Calculated properties

clean (110) surface of tungsten, H2O adsorbed on a full inhibitor layer of butanal (bound by butanal → C4H7O* + ½ H2; 4.0 per nm²), in-plane cell area 1.48 nm²; RPBE//r²SCAN+rVV10 (remark: r2SCAN+rVV10 missed its lab check on layers' densities and losses); energy of molecular adsorption, with negative values meaning bound 0.15 eV
non-crystalline SiO2 with 4.1 surface OH groups per square nanometer, bis(cyclopentadienyl)dimethylhafnium adsorbed on a full inhibitor layer of bis(dimethylamino)dimethylsilane (bound by SiMe2(NMe2)2 + H* → SiC4H12N* + C2H7N; 2.1 per nm²), in-plane cell area 1.45 nm²; ωB97M-V//r²SCAN+rVV10 (remark: not checked against measurements; one patch of a glass that a learned potential made; the slab has a lower form); energy of molecular adsorption, with negative values meaning bound -0.96 eV
clean (0001) surface of ruthenium, bis(cyclopentadienyl)ruthenium adsorbed on a full inhibitor layer of pyridine (bound by pyridine → pyridine*; 2.5 per nm²), in-plane cell area 1.57 nm²; optB88-vdW//r²SCAN+rVV10 (remark: not checked against measurements); energy of molecular adsorption, with negative values meaning bound -0.86 eV